Computed values

transition-state theory on r²SCAN+rVV10 gives the reaction Hf(NMe2)4 → Hf(NMe2)3* + NMe2* (Hf(NMe2)4 = tetrakis(dimethylamido)hafnium) at a full inhibitor layer of ethanol (bound by EtOH → C2H5O* + ½ H2; 5.7 per nm²), less one molecule per cell, on clean Ru(0001) (supercell area 1.57 nm², p_gas = 10 Pa) (remark: not checked against measurements; a product has no bond to the surface, and might desorb; an unconfirmed saddle; the inhibitors move aside, over an unknown barrier; the product can fall back, so it assumes a further step that takes 1 s; with estimated vibrations) a log10 of the net rate per site in s⁻¹ at 150 °C, ignoring competing reactions of -11.9, a log10 of the net rate per site in s⁻¹ at 250 °C, ignoring competing reactions of -11.4 and a log10 of the net rate per site in s⁻¹ at 350 °C, ignoring competing reactions of -12.7. r²SCAN predicts that a single H2O inserted as an intact molecule or an OH pair into a low-density (4.75 g/cm³) a-InGaZnO4 model (charge 0, as two hydroxyls, with O bonded to Zn at 2.08 Å, In at 2.22 Å, Zn at 2.23 Å, and O bonded to Zn at 2.01 Å, In at 2.36 Å, In at 2.37 Å) (remark: a learned potential made the glass) has a wavenumber of the highest harmonic normal mode of the defect in a frozen host of 3817 cm⁻¹ and a mean atoms-in-molecules (AIM) charge of that oxygen of -1.25 e. ωB97M-V//ωB97X-D3(BJ) gives the gas-phase dissociation BF3(py)⁺ (in loosely held pieces) → BF2(py)⁺ + F (py: pyridine) (remark: not checked against measurements) a fragmentation energy at 0 K of 1.72 eV. r²SCAN with spin–orbit coupling + Boltzmann transport with a constant mean free path gives LaNi9Si2 (space group #141) (at the r2SCAN equilibrium geometry) (remark: the same calculation in r2SCAN missed its lab check; so anisotropic that a polycrystal's value can lie far from the mean) an ordinary Hall coefficient R_0 at 295 K in a weak field parallel to a (negative for electron-like carriers) of 1.33 ×10⁻¹⁰ m³/C, a normal Hall coefficient at 295 K in a weak magnetic field parallel to c (negative for n-type conduction) of -2.94 ×10⁻¹⁰ m³/C and a direction-averaged ordinary low-field Hall coefficient R_H at 295 K (negative for electrons) of -0.090 ×10⁻¹⁰ m³/C. ωB97X-D3(BJ) gives gaseous WOI⁺ (triplet, cation of: iodooxotungsten) a stockholder (Hirshfeld) charge on W of 0.95 e, a stockholder (Hirshfeld) charge on O of -0.16 e, a stockholder (Hirshfeld) charge on I of 0.21 e, a W Hirshfeld spin population of 1.95, an O Hirshfeld spin population of -0.06 and an I Hirshfeld spin population of 0.11. ωB97M-V/SMD//B3LYP-D4 gives the first intermediate in the aqueous cleavage of the Si-N bond of Si(OSiH3)2(NH2)-NHSiH3 (a cluster model of silicon oxynitride) by H3PO4 (3 further explicit waters, etchant at 1 mol/L, associative path; at this point: adduct) a Si-N WBO (bond to leaving group) of 0.80, an IAO charge on the central Si atom of 1.80 e and a partial charge on the leaving nitrogen from intrinsic atomic orbital analysis of -1.17 e. B2GP-PLYP-D3(BJ)//ωB97X-D3(BJ) gives the gas-phase dissociative ionization e⁻ + nBuSH → CH3CH2CH2CHSH + H⁺ + 2 e⁻ (parent molecule: 1-butanethiol) (remark: not checked against measurements) a thermochemical threshold at 0 K of 17.46 eV. rev-vdW-DF2 gives SiHI2 adsorbed on Si-terminated CoSi2(111) precovered with 16.1 Si per nm² (1.12 nm² cell) a net QTAIM charge on the adsorbate of -0.06 e, a Δφ on adsorption of -0.14 eV and a largest harmonic frequency of the adsorbed species of 2134 cm⁻¹. r²SCAN predicts that Mg_Hf in HfZrO4 (space group #7) (spin state with total moment 1 μB for defect charge -1 and 0 μB for defect charge -2) (remark: one charge is never the lowest (negative U); such values missed their lab check) has an effective harmonic phonon energy of the q = -1 potential energy curve in the -1/-2 configuration coordinate diagram of 30 meV, a reorganization energy in charge state -2, from the optimized geometry of charge state -1 of 1.17 eV, a S_HR in charge state -2, from the geometry of charge state -1 of 26, an effective harmonic phonon energy of the q = -2 potential energy curve in the -1/-2 configuration coordinate diagram of 39 meV and a luminescence band width at 0 K for capture of an electron by the defect with charge -1 of 0.57 eV. ωB97X-V predicts that the gas-phase oxidative addition Ru(cymene) + SiH4 → RuH(cymene)(SiH3) (cymene: p-cymene) has a Ru Hirshfeld charge (first reactant) of 0.19 e. HSE predicts that oxygen vacancy near the interface of germanium (001) with GeO2 (4.9 Å from interface 2 in a-GeO2, coordinated by 2 Ge) (remark: one site in one model) has a total spin magnetisation in charge state -2 of 0.00 μB and a shortest distance between Ge atoms on opposite sides of the vacancy, charge state -2 of 4.39 angstrom. transition-state theory on optB88-vdW//r²SCAN+rVV10 predicts that MoCl5 adsorbed on a full inhibitor layer of methanethiol (bound by MeSH → CH3S* + ½ H2; 7.8 per nm²) on clean Mo(110) (1.54 nm² surface unit cell) (remark: not checked against measurements; each molecule is taken to wait as the bound ion; the adsorbed precursor is ionized, so this holds only at about one per cell; with estimated vibrations) has an E_a(molecular desorption, 400 °C) in the Arrhenius rate law of 2.15 eV, a log10 of the rate constant for non-dissociative desorption in s⁻¹ at 250 °C of -3.9, a log10 of the rate constant for non-dissociative desorption in s⁻¹ at 400 °C of 0.7 and a log10 of the rate constant for non-dissociative desorption in s⁻¹ at 550 °C of 3.7. LAK on r²SCAN geometries gives a Zn atom (bonded to 5 O at 1.98 to 2.43 Å) in non-crystalline In–Ga–Zn oxide with [In]:[Ga]:[Zn] = 5:1:6 (melt-quench model no. 4, without defects) (remark: such values missed their lab check; a learned potential made the glass) a nuclear quadrupole coupling constant C_Q of ⁶⁷Zn of 24.8 MHz. optB86b-vdW on r²SCAN geometries gives La migration by the vacancy mechanism in Rh (space group Fm-3m) (on Rh's site, paired with a vacancy of Rh) (remark: the same calculation in r2SCAN missed its lab check on differences between solutes) a diffusion activation energy at the equilibrium vacancy concentration of 2.91 eV and an activation energy of diffusion at a fixed vacancy concentration of 0.86 eV. ωB97X-D3(BJ) predicts that gaseous InHMe2 (name: hydridodimethylindium) has a stockholder (Hirshfeld) charge on In of 0.56 e, a Hirshfeld partial charge on the terminal hydrogen bound to the central indium of -0.16 e and a Hirshfeld charge on each CH3 ligand of -0.20 e. r²SCAN gives wurtzite-structure GaN containing 8.33 at.% zinc and 4.17 at.% tantalum relative to total cations (0 GPa, Ga42Zn4Ta2N48 quasirandom supercell, single configuration) (remark: not checked against measurements) an open-circuit LA velocity along c, v_L^D of 7.67 km s⁻¹. r²SCAN ΔSCF on r²SCAN+rVV10 geometries predicts that a Hf atom (in Cl3Hf; bonded to 3 Cl, and to 3 O of the surface) of the adsorbed product of the step O-H* + HfCl4 → O-HfCl3* + HCl on hydroxylated MgO(111), with 13.1 bridging OH per nm² (coverage 1.09 per nm²) (remark: not checked against measurements; the product may have lower forms; less sure for a transition metal in a compound) has a Hf 4f7/2 core-level shift with respect to Hf bound to 4 Cl atoms in gaseous HfCl4 of -4.84 eV, an initial-state contribution to the Hf 4f7/2 core-level shift relative to Hf bonded to 4 Cl in gas-phase HfCl4 of -3.98 eV and a Hf 4f7/2 BE shift due to final-state effects, referenced to Hf with 4 bonded Cl neighbors in HfCl4 vapor of -0.86 eV. r²SCAN+rVV10 gives a surface Hf atom (bonded to 6 O, and to N of the adsorbate; 1.8 Å below the adsorbate-free surface's top heavy atom; one of 2 alike) beside the adsorbed product of the step O-H* + Mo(NtBu)2(NMe2)2 → O-Mo(NtBu)2(NMe2)* + HNMe2 on hydroxylated monoclinic HfO2(-111), with 2.3 terminal OH and 2.3 bridging OH per nm² (coverage 0.76 per nm²) (remark: the product may have lower forms) a distance from Hf to its nearest bonded O neighbour of 2.06 angstrom, a maximum bond distance r_max(Hf–O) of 2.29 angstrom and a distance from surface Hf to the bonded N atom of the adsorbate of 2.48 angstrom. r²SCAN predicts that polar orthorhombic (Pca21) Hf0.5Zr0.5O2 with Ce on 12.5% of the cation sites (0 GPa, one Hf14Zr14Ce4O64 quasirandom supercell, spatially uniform +P to −P switching, tetragonal pathway) (remark: not checked against measurements) has a transition-state energy for polarization switching, relative to the initial polar state of 46.8 meV per formula unit, an E_reversed − E_initial (dopants fixed in place) of 3.4 meV per formula unit and a P_sp (half the switching charge along c) of 46.4 μC/cm². HSE gives interstitial C in alpha-Si3N4 (space group P31c) a distance between C and its nearest neighbor N in the +2 charge state of 1.27 angstrom, a distance between C and its nearest neighbor N in the +1 charge state of 1.23 angstrom, a distance between C and its nearest neighbor N in the 0 charge state of 1.27 angstrom, a distance between C and its nearest neighbor N in the -1 charge state of 1.35 angstrom and a distance between C and its nearest neighbor N in the -2 charge state of 1.55 angstrom. transition-state theory on rev-vdW-DF2//r²SCAN+rVV10 (no better than guessing on published processes) gives the initial uptake of HfCl4 after the inhibitor benzenethiol (100 Pa; a layer with a one-molecule gap in each cell wherever it stays) on bare W(110) versus amorphous SiO2 with 4.1 OH per nm² (precursor at 10 Pa) (remark: this method missed its lab check on sticking probabilities; first steps on ideal surfaces, not a film's selectivity; one patch of a glass that a learned potential made; the slab has a lower form; this approach missed its lab check on selectivity; uptake on W(110) may be too high) a log10 of the uptake selectivity for W(110) over SiO2 (ratio of rates) at 150 °C of 0.1, a log10 of the uptake selectivity for W(110) over SiO2 (ratio of rates) at 250 °C of 0.4 and a log10 of the uptake selectivity for W(110) over SiO2 (ratio of rates) at 350 °C of 1.0. scalar-relativistic r²SCAN gives the S–Lu pair (neutral atoms, isolated) (ΔE = E_pair − ΣE_atom, lowest electronic state identified) (remark: not checked against measurements) an interaction energy at a separation of 0.25 Å of 10557.1 eV, an interaction energy at a separation of 0.3 Å of 6697.2 eV, an interaction energy at a separation of 0.35 Å of 4470.9 eV, an interaction energy at a separation of 0.4 Å of 3100.7 eV, an interaction energy at a separation of 0.45 Å of 2199.1 eV and an interaction energy at a separation of 0.5 Å of 1578.9 eV. B3LYP-D4/C-PCM with no outer waters gives the MnCl3(OH)²⁻ ion in water solution (tetrahedral, sextet) a distance from the most positive H to its bonded O atom of 0.968 angstrom, a ZPE correction of 36.0 kJ/mol and a coordination number of manganese of 4. LAK on r²SCAN geometries gives a Zn atom (bonded to 5 O; 3.77 Å from the defect) at an O vacancy holding one H (charge +1; as H on metal; the missing O was bonded to 3 Ga; nearest metals Ga at 2.0 Å, Ga at 2.4 Å, Ga at 2.5 Å, Ga at 3.1 Å and Zn at 3.5 Å) in amorphous Ga-Zn-O with Ga:Zn = 5:1 (remark: such values missed their lab check; a learned potential made the glass) a nuclear quadrupole coupling constant C_Q of ⁶⁷Zn of -18.5 MHz. scalar-relativistic CCSD(T) gives the Y–Hg pair (neutral atoms, isolated) (ΔE = E_pair − ΣE_atom, lowest electronic state identified) (remark: not checked against measurements; less sure, as one determinant describes the pair poorly) an interaction energy at a separation of 2.2 Å of 2.927 eV and an interaction energy at a separation of 2.6 Å of 0.476 eV. HSE gives ZrAu3 (space group Pmmn) (r2SCAN structure, axes a < c < b) a ballistic conductance per unit area across the (111) plane of 0.503 ×10¹⁵ S/m². r²SCAN+rVV10 gives a shorted parallel-plate capacitor made of (0001)-oriented WZ GaN and (111)-oriented, carbon-terminated TiC electrodes (8 cation layers thick, rock-salt TiC strained to match the film, single domain) (remark: not checked against measurements) an electrode ε_2 (lower principal value, matched to film, tensile +) of 4.2 % and a principal strain ε_max of the electrode constrained to the film lattice (negative if compressive) of 4.2 %. ωB97M(2)//PBE0-D3(BJ) gives the gas-phase reaction SnMe3F → SnMe3 + F a reaction enthalpy for bond cleavage at 298 K of 520.2 kJ/mol. ωB97M-V/C-PCM//B3LYP-D4 with no outer waters and a literature proton hydration energy predicts that the aqueous half-reaction [Fe(CN)4(H2O)2]⁻ + e⁻ ⇌ [Fe(CN)4(H2O)2]²⁻ (ligand, in any protonation state: cyanide) (remark: the same calculation in ωB97M-V/SMD missed its lab check; a species may have a lower form) has an E⁰ vs. standard hydrogen electrode of 0.48 V. ωB97M(2)//PBE0-D3(BJ) predicts that the gas-phase reaction ReCp(CO)2(NH3) → ReCp(CO)2 + NH3 (remark: not checked against measurements) has a reaction enthalpy for bond cleavage at 298 K of 166.8 kJ/mol. optB88-vdW//rev-vdW-DF2 gives the surface reaction TiF3_ad → TiF2_ad + F_ad on Si-precovered, Si-terminated C54-TiSi2(111) (8.8 Si_ad nm⁻²) (1.36 nm² surface supercell) (remark: the same calculation in rev-vdW-DF2 missed its lab check on clean surfaces' barriers) an intrinsic activation energy of the surface step, from the adsorbed reactant of 0.59 eV, a reverse reaction barrier with respect to separately adsorbed products of 0.61 eV and a difference in gas-referenced transition-state energy between the covered and clean surfaces (covered − clean) of 0.12 eV. LAK on r²SCAN geometries gives an O atom (bonded to 3 In and 1 Ga at 1.85 to 2.58 Å) in non-crystalline In–Ga–Zn oxide with [In]:[Ga]:[Zn] = 2:1:1 (melt-quench model no. 7, without defects) (remark: such values missed their lab check; a learned potential made the glass; the sign means little, as η is near 1) a nuclear quadrupole coupling constant C_Q of ¹⁷O of 2.03 MHz.